DFT results

compound; symmetry; system; method; electron work function [eV]
(0001)-oriented hexagonal Sc3Zr surface; P63/mmc, #194; 5.1 Å thick layer; r2SCAN; 3.7
Co2Pd6Ni; Fmmm; (001) surface, 11.4 Å film; PBEsol; 5.0
(10-10)-oriented hexagonal Ti6GeSi2 surface; P-62m, #189; 17.8 Å thick layer; SG4; 3.9
(110)-oriented tetragonal Ru2NiCu surface; P4/mmm, #123; 7.2 Å thick layer; r²SCAN+rVV10; 5.0